Task: estimate the r2SCAN+rVV10 result for kotulskite (PdTe).
Answer: crystallographic density Dx 9.07 g cm⁻³, energy above the convex hull of competing phases 14 meV atom⁻¹, atomisation energy per atom 3.84 eV atom⁻¹ and density of states at the Fermi energy 0.52 per eV per atom
Experiment gives it a density of 9.18 g/cm³ (kotulskite, nickeline type) and a cohesive energy of 626 kJ/mol, or 3.24 eV per atom (heats of formation).

Q: What does r2SCAN give for NaMoF4 (space group P21/c, no. 14)?
A: The crystallographic density Dx is 3.88 g cm⁻³, the energy above the convex hull of competing phases is 2 meV atom⁻¹ and the atomisation energy per atom is 4.46 eV atom⁻¹.

Q: What does r2SCAN give for LiRuGe (space group P-3m1, no. 164)?
A: The crystallographic density Dx is 7.51 g cm⁻³, the energy above the convex hull of competing phases is 43 meV atom⁻¹, the atomisation energy per atom is 4.20 eV atom⁻¹ and the density of states at the Fermi energy is 0.45 per eV per atom.

Q: What does r2SCAN+U give for MnCr2O7 (space group C2, no. 5)?
A: The crystallographic density Dx is 3.17 g cm⁻³ and the energy above the convex hull of competing phases is 51 meV atom⁻¹.

Q: What does r2SCAN+U give for Sr2FeTaO6 (space group I4/m)?
A: The crystallographic density Dx is 6.73 g cm⁻³ and the energy above the convex hull of competing phases is -48 meV atom⁻¹.

Q: What does r2SCAN give for Co3Zn5Ga4 (space group P4/mmm, no. 123)?
A: The crystallographic density Dx is 8.15 g cm⁻³, the energy above the convex hull of competing phases is 110 meV atom⁻¹, the atomisation energy per atom is 2.77 eV atom⁻¹ and the density of states at the Fermi energy is 0.38 per eV per atom.

Task: estimate the r2SCAN result for kieserite-type ZnSeO4·H2O.
Answer: crystallographic density Dx 3.90 g cm⁻³, energy above the convex hull of competing phases -28 meV atom⁻¹ and atomisation energy per atom 3.61 eV atom⁻¹

Task: estimate the r2SCAN result for PbF4 (space group R-3, no. 148).
Answer: crystallographic density Dx 5.58 g cm⁻³, energy above the convex hull of competing phases 25 meV atom⁻¹ and atomisation energy per atom 3.28 eV atom⁻¹
In the lab, PbF4 (I4/mmm) shows a density of 6.7 g/cm³ and a cohesive energy of 3.02 eV per atom (heats of formation).

Q: What does r2SCAN+U give for MgMn2O4 (space group I41/amd)?
A: The crystallographic density Dx is 4.30 g cm⁻³ and the energy above the convex hull of competing phases is -9 meV atom⁻¹.

Q: What does r2SCAN give for tetragonal CrB?
A: The crystallographic density Dx is 6.33 g cm⁻³, the atomisation energy per atom is 5.26 eV atom⁻¹ and the density of states at the Fermi energy is 0.474 per eV per atom.
Measurements on it find a density of 6.14 g/cm³ (tetragonal).

Q: What does PBE give for CsSc2Au2 (space group I4/mmm, no. 139)?
A: The crystallographic density Dx is 5.83 g cm⁻³, the energy above the convex hull of competing phases is 371 meV atom⁻¹, the atomisation energy per atom is 3.29 eV atom⁻¹ and the density of states at the Fermi energy is 1.05 per eV per atom.

Task: estimate the r2SCAN result for Zr5Ta3N4 (space group P4mm).
Answer: crystallographic density Dx 9.93 g cm⁻³, energy above the convex hull of competing phases 21 meV atom⁻¹, atomisation energy per atom 7.26 eV atom⁻¹ and density of states at the Fermi energy 0.44 per eV per atom

Q: What does r2SCAN give for Ba2Ni3O5 (space group I-4m2, no. 119)?
A: The crystallographic density Dx is 5.98 g cm⁻³, the energy above the convex hull of competing phases is 140 meV atom⁻¹ and the atomisation energy per atom is 4.97 eV atom⁻¹.

Q: What does PBE give for EuAuIn (space group Pnma, no. 62)?
A: The crystallographic density Dx is 10.02 g cm⁻³, the energy above the convex hull of competing phases is 9 meV atom⁻¹, the atomisation energy per atom is 3.13 eV atom⁻¹ and the density of states at the Fermi energy is 0.76 per eV per atom.

Task: estimate the r2SCAN+U result for Tl2MnI4 (space group Cmmm, no. 65).
Answer: crystallographic density Dx 5.00 g cm⁻³ and energy above the convex hull of competing phases 39 meV atom⁻¹

Q: What does r2SCAN give for MgMn3CoNi3 (space group R-3m, no. 166)?
A: The crystallographic density Dx is 7.11 g cm⁻³, the atomisation energy per atom is 3.98 eV atom⁻¹ and the density of states at the Fermi energy is 0.18 per eV per atom.

Task: estimate the PBE result for Fe4CoIr3 (space group P4/mmm, no. 123).
Answer: crystallographic density Dx 13.66 g cm⁻³, energy above the convex hull of competing phases 75 meV atom⁻¹, atomisation energy per atom 5.85 eV atom⁻¹ and density of states at the Fermi energy 0.61 per eV per atom

Task: estimate the r2SCAN+rVV10 result for AgPbSbSe3 (space group Cm, no. 8).
Answer: crystallographic density Dx 7.28 g cm⁻³ and atomisation energy per atom 3.21 eV atom⁻¹

Q: What does r2SCAN give for MnCrF4 (space group C2/m, no. 12)?
A: The crystallographic density Dx is 3.91 g cm⁻³, the energy above the convex hull of competing phases is 35 meV atom⁻¹ and the atomisation energy per atom is 4.50 eV atom⁻¹.

Task: estimate the PBE result for CaGaGeH (space group P3m1).
Answer: crystallographic density Dx 4.25 g cm⁻³, energy above the convex hull of competing phases -10 meV atom⁻¹ and atomisation energy per atom 3.06 eV atom⁻¹

Task: estimate the r2SCAN+U result for MnO (space group P-6m2, no. 187).
Answer: crystallographic density Dx 5.35 g cm⁻³ and energy above the convex hull of competing phases 73 meV atom⁻¹
Experiment gives MnO (Fm-3m) a density of 5.37 g/cm³ (296 K).

Q: What does r2SCAN give for MnAu (space group Pmn21)?
A: The crystallographic density Dx is 12.82 g cm⁻³, the energy above the convex hull of competing phases is 19 meV atom⁻¹, the atomisation energy per atom is 3.65 eV atom⁻¹ and the density of states at the Fermi energy is 0.34 per eV per atom.

Q: What does r2SCAN give for Gd2OsGe (space group Amm2, no. 38)?
A: The crystallographic density Dx is 10.48 g cm⁻³, the energy above the convex hull of competing phases is 174 meV atom⁻¹, the atomisation energy per atom is 5.49 eV atom⁻¹ and the density of states at the Fermi energy is 0.55 per eV per atom.

Task: estimate the PBE result for Cs2Au3S2Cl (space group R-3m, no. 166).
Answer: crystallographic density Dx 5.56 g cm⁻³ and atomisation energy per atom 3.11 eV atom⁻¹

Q: What does r2SCAN+rVV10 give for Rb2(OH)2·H2O (space group P1)?
A: The crystallographic density Dx is 3.27 g cm⁻³ and the atomisation energy per atom is 3.54 eV atom⁻¹.

Task: estimate the r2SCAN+U result for MgFeMo2O8 (space group P2, no. 3).
Answer: crystallographic density Dx 4.94 g cm⁻³ and energy above the convex hull of competing phases 44 meV atom⁻¹

Q: What does PBE give for V3O5 (space group Cmcm, no. 63)?
A: The crystallographic density Dx is 4.32 g cm⁻³, the energy above the convex hull of competing phases is 23 meV atom⁻¹, the atomisation energy per atom is 6.26 eV atom⁻¹ and the density of states at the Fermi energy is 0.75 per eV per atom.
Measurements on V3O5 (Magnéli phase, P2/c) find a density of 4.76 g/cm³.

Q: What does r2SCAN+rVV10 give for NpSI (space group Pmmn, no. 59)?
A: The crystallographic density Dx is 6.05 g cm⁻³, the energy above the convex hull of competing phases is 57 meV atom⁻¹ and the atomisation energy per atom is 4.90 eV atom⁻¹.

Q: What does r2SCAN+rVV10 give for NaCaVO4 (space group Cmcm, no. 63)?
A: The crystallographic density Dx is 3.09 g cm⁻³, the energy above the convex hull of competing phases is 10 meV atom⁻¹ and the atomisation energy per atom is 5.68 eV atom⁻¹.

Task: estimate the r2SCAN+rVV10 result for AgBi2O2I3 (space group C2221, no. 20).
Answer: crystallographic density Dx 7.39 g cm⁻³, atomisation energy per atom 3.10 eV atom⁻¹ and density of states at the Fermi energy 0.114 per eV per atom

Q: What does r2SCAN+D4 give for WMo2Se6 (space group Cm, no. 8)?
A: The crystallographic density Dx is 7.49 g cm⁻³ and the energy above the convex hull of competing phases is -2 meV atom⁻¹.

Task: estimate the r2SCAN result for GdNi9Si4 (space group I4/mcm).
Answer: crystallographic density Dx 7.85 g cm⁻³, atomisation energy per atom 5.19 eV atom⁻¹ and density of states at the Fermi energy 0.68 per eV per atom